Simulation summary

formula; symmetry; case; theory; B0 [GPa]
tetragonal TaAg₃; I4/mmm; cell parameters taken from TaPd₃; r²SCAN; 264
tetragonal Re₃Pt₁₂Ni; P4/mmm; -; PET-OMat-S (machine-learned potential); 248
trigonal Sr₃Ag₂Zn₂As₄; P3̄m1; -; PET-MAD-S 1.6 (machine-learned potential); 55
tetragonal Ba₅Bi₂OSe; P4/mmm; cell parameters taken from Ba₅Bi₂OTe; HSE06; 30
HfPdNiGa; F-43m; -; PBEsol; 174
orthorhombic CTe₂; Cmce; at 0.5 GPa; r2SCAN+D3(BJ); 10
Sr2OsBiO6; R-3; on the lattice of Ba2OsBiO6; MACE-MPA-0 (machine-learned potential); 91
tetragonal CoNi₅; P4/mmm; -; MEAM (force field); 195